According to r2SCAN molecular dynamics, one impact of a neutral 5 eV Ar atom on graphite (0001) (approach at 45° from perpendicular, extrapolated incoming path passing two first-layer C atoms at 2.00 and 1.01 Å, target temperature 0 K, depth increasing inward from the highest host atom) (remark: the total energy wasn't well conserved; one trajectory, not a mean) has a rise in potential energy 80.6 fs into the simulation of 1.57 eV, a rise in potential energy 98.8 fs into the simulation of 1.24 eV, a rise in potential energy 117 fs into the simulation of 1.29 eV, a rise in potential energy 135.2 fs into the simulation of 1.27 eV, a rise in potential energy 153.3 fs into the simulation of 1.08 eV and a rise in potential energy 194.9 fs into the simulation of 0.44 eV.
According to r2SCAN molecular dynamics, the recoil ejection of SiH2 from the surface of Si(100)(2×1) with H–Si–Si–H dimers after taking up 0.8 × 10¹⁴ HCl/cm² (SiH2 group with 2 Si–Si bonds to the solid and its Si at 1.78 Å below the outermost atom, launched as a whole with 6.438 eV along the outward normal, 1.18 nm² surface cell, T = 0 K, single trajectory) has a rise in potential energy 8.47 fs into the simulation of 0.90 eV, a rise in potential energy 18.21 fs into the simulation of 2.54 eV, a rise in potential energy 29.14 fs into the simulation of 3.91 eV, a rise in potential energy 47.27 fs into the simulation of 5.30 eV, a rise in potential energy 87.03 fs into the simulation of 5.41 eV and a rise in potential energy 157.49 fs into the simulation of 5.24 eV.
According to r2SCAN molecular dynamics, one impact of a neutral 25 eV He atom on bare W(100) (incident along the normal, on a line that passes 1.87 Å from W at the top and 0.60 Å from W 1.5 Å below the top, slab at 0 K, depths below the host's highest atom, negative above it) (remark: one trajectory, not a mean) has a rise in potential energy 71.9 fs into the simulation of 1.66 eV.
At the r2SCAN molecular dynamics level, one impact of a neutral 14.3 eV Xe atom on bare (111) face of Pt (approach at 45° from perpendicular, extrapolated incoming path passing two first-layer Pt atoms at 0.44 and 1.89 Å, target temperature 0 K, depth increasing inward from the highest host atom) (remark: one trajectory, not a mean) shows a rise in potential energy 91.1 fs into the simulation of 6.63 eV, a rise in potential energy 95.2 fs into the simulation of 6.99 eV, a rise in potential energy 142.1 fs into the simulation of 4.59 eV, a rise in potential energy 165.1 fs into the simulation of 4.43 eV, a rise in potential energy 188 fs into the simulation of 4.80 eV and a rise in potential energy 233.9 fs into the simulation of 4.25 eV.